First-principles data

[HSE06 on r²SCAN geometries] amorphous InGaZnO4 (cooled at 270 K/ps), Ga atom (bonded to 4 O; 3.55 Å from the defect) at an O vacancy (charge 0; the missing O was bonded to 2 In and 2 Zn; nearest metals Zn at 1.5 Å, Zn at 1.9 Å, In at 1.9 Å, In at 2.4 Å and Ga at 3.5 Å) (remark: such values missed their lab check; a learned potential made the glass): ⁷¹Ga NMR quadrupolar coupling parameter C_Q = 9.2 MHz
[transition-state theory on rev-vdW-DF2//r²SCAN+rVV10] α-cristobalite SiO2(101) with 4.9 single silanols per nm², etch step (*O)SiF3 + CF4(g) → *OCF3 + SiF4(g) (CF4 breaking the last Si-O back bond; once the site has reacted with 2 HF), 1.63 nm² cell (remark: r2SCAN+rVV10 missed its lab check on barriers): common logarithm of the rate in s⁻¹ per empty site for crossing the barrier from the gas at 1 Torr and 25 °C = -47.9, common logarithm of the rate in s⁻¹ per empty site for crossing the barrier from the gas at 1 Torr and 250 °C = -27.3, common logarithm of the rate in s⁻¹ per empty site for crossing the barrier from the gas at 1 Torr and 600 °C = -16.1, log10 of the forward rate constant (s⁻¹) at 25 °C, starting from the adsorbed reactant = -39.5